Simulation summary

- ZnTiHfN (010) (Cmcm, orthorhombic): r2SCAN electron work function 4.78 eV
- CeBaN2 (P6_3/mmc, hexagonal): PBEsol, with HSE06's band energies momentum relaxation time τ_m for holes 30 fs, c-axis hole mobility (tetragonal, trigonal or hexagonal crystal) 61 cm² V⁻¹ s⁻¹, mobility of holes along the most favourable axis, computed using full matrix elements 61 cm² V⁻¹ s⁻¹, p-type Seebeck coefficient magnitude predicted by that model for 10¹⁸ carriers/cm³ 480 μV/K, valence-band DOS mass m*_DOS based on HSE06 band energies 1.33 m_0, ab-plane electron mobility μ_e for tetragonal, trigonal or hexagonal symmetry 90 cm² V⁻¹ s⁻¹
- Ni2LaB2 (I4/mmm, tetragonal): r2SCAN incompressibility 124 GPa
- BiSn2Ga (I-42d, tetragonal): r2SCAN+rVV10, for the best-conducting or the mean polarisation (remark: above a zero of ε1 at 0.27 eV that is too damped to count) lowest plasmon energy (best-conducting or mean polarization) 12.93 eV
- Ti5Al2C2N (R-3m): Meep, on r2SCAN image contrast of the mask's dense lines 93.4 %, best focus (BF) difference between two pitches on the photomask 7.8 nm
- Nd11Rh4Cd9 (Cmmm), gap: HSE06: an index that was given by hand (remark: with an index that was given by hand) best focus (BF) difference between two pitches on the photomask 14.8 nm, layer thickness d (OD = 3, λ = 193 nm) 61 nm, image contrast of the mask's dense lines 93.0 %, n (film, λ = 193 nm) 0.89, film k at 193 nm 1.88
- MgAs2 (I4122): Boltzmann equation in r2SCAN Wigner coherence term as a fraction of the total lattice thermal conductivity at room temperature (r2SCAN, Boltzmann transport) 1.23 %, ratio of largest to smallest principal lattice thermal conductivity at room temperature from the phonon Boltzmann equation at the r²SCAN level 1.47, lowest principal lattice thermal conductivity at room temperature from the phonon Boltzmann equation with r2SCAN force constants 6.26 W m-1 K-1, r2SCAN Boltzmann-equation mean phonon linewidth relative to frequency at room temperature 0.82 %, direction-averaged lattice contribution to the thermal conductivity at room temperature from Boltzmann transport theory at the r2SCAN level 7.23 W m-1 K-1, average lattice thermal conductivity at room temperature for a grain size of 20 nm (r2SCAN) 2.31 W m-1 K-1
- Ca2HgZnS4 (I-42m): HSE06 calculated band-gap energy 2.55 eV
- Ca5Al2Sb6 (Pbam): r2SCAN incompressibility 43 GPa [measured: bulk modulus = 39.4 GPa (speed of sound)]
- Fe2O(PO4) (C2/c): PBEsol+DMFT at 600 K with no U on the anions, paramagnetic, at long wavelengths (remark: with a gap that is probably too wide) zero-frequency electronic refractive index n(0) within DMFT 1.77
- BeCd2Te3 (Cc, monoclinic): r2SCAN's bands fitted to HSE06's (with spin-orbit coupling) HSE06 band gap of the underlying bands, including spin–orbit coupling 1.97 eV
- Sr2ErNbO6 (P21/c), temperature: 300, mass of: Nb, mass: 180.9: Boltzmann equation in r2SCAN, with Nb's mass set to 180.9 share of κ_lat due to interband phonon tunnelling at room temperature (r2SCAN, Boltzmann equation, mass substitution on one element) 16.00 %, four-phonon scattering fraction for heat-carrying modes at room temperature from the Boltzmann transport equation with r2SCAN and an altered atomic mass for one element 11.0 %, κ-weighted median phonon MFP at room temperature with mass substitution on one element (Boltzmann transport, r2SCAN meta-GGA) 17.7 nm, a-axis lattice thermal conductivity κ_lat at room temperature with mass substitution on one element (r2SCAN, phonon BTE) 3.10 W m-1 K-1, κ_L along b at room temperature (r2SCAN, phonon BTE, modified mass for one element) 3.09 W m-1 K-1, phonon thermal conductivity in the c direction at room temperature from the BTE with r2SCAN force constants and one element assigned a different mass 3.30 W m-1 K-1
- Bi3Au8Ca (R3m, rhombohedral): r2SCAN+rVV10 net spin moment 0.00 μB per atom
- Hf2Cs2O5 (C2/m, monoclinic): r2SCAN0, of the electrons alone, at long wavelengths birefringence 0.046, index of refraction 1.729
- IrY2Ge (P2_1/m, monoclinic): r2SCAN incompressibility 96 GPa
- MgAl2S4 (Pnma): an optimally tuned hybrid (PBE-based) calculated energy difference ΔE_g between the smallest direct and fundamental band gaps using the optimally tuned (OT) hybrid 0.01 eV, optimally tuned α_SR 36.0 %, Wannier spread Ω of the orbital used for tuning 1.98 Å²
- MoKCs2Br6 (Fm-3m, cubic): r2SCAN+U+rVV10 formation energy -1.61 eV per atom
- Ta3NaN5 (Cmcm, orthorhombic): r2SCAN formation energy -1.17 eV per atom
- In3Se4 (R-3m, rhombohedral): r2SCAN+rVV10, harmonic lowest Γ-point optical phonon frequency (r2SCAN, negative if imaginary) 33 cm⁻¹, highest zone-centre mode frequency from r²SCAN, neglecting LO–TO splitting 201 cm⁻¹, lowest r2SCAN phonon frequency at zone-boundary points q = G/2 (negative if imaginary) 13 cm⁻¹, wavenumber of the largest imaginary mode at the r²SCAN level (written as negative, 0 if absent) 0 cm⁻¹, maximum phonon frequency (r2SCAN) 202 cm⁻¹, average phonon frequency ⟨ω⟩ calculated with r2SCAN 119 cm⁻¹
- Bi2Ca2Se5 (P-3m1, trigonal): r2SCAN+rVV10 κ_lat along the a axis at room temperature from the phonon Boltzmann equation in r2SCAN 3.18 W m-1 K-1, lattice thermal conductivity along the b axis at room temperature (BTE, r2SCAN) 3.18 W m-1 K-1, c-axis κ_lat at room temperature from first-principles Boltzmann transport (r²SCAN) 0.79 W m-1 K-1, κ-weighted median phonon MFP (r2SCAN, BTE, 300 K) 22.3 nm, Tr(κ_L)/3 of the isotopically pure material at room temperature (BTE, r2SCAN functional) 2.41 W m-1 K-1, relative weight of four-phonon processes in the scattering of heat-conducting phonons at room temperature (r2SCAN Boltzmann transport) 7.0 %
- WSeS (P-3m1, trigonal): r2SCAN+D4 LTC in the direction of easiest heat flow at room temperature from the phonon Boltzmann equation at the r2SCAN level 81.66 W m-1 K-1
- Cd2Cu9Ca (P4/mbm, tetragonal): r2SCAN, from the optical spectrum intraband plasma frequency 5.67 eV
- Cs2Mg3Te4 (Ibam): HSE06 (remark: with a line 95% as strong at 222 cm⁻¹) HSE06 frequency of the strongest IR mode 215 cm⁻¹
- ilmenite-type ZnGeO3 (R-3): DD-RSH-CAM bandgap calculated with the DD-RSH-CAM functional 5.83 eV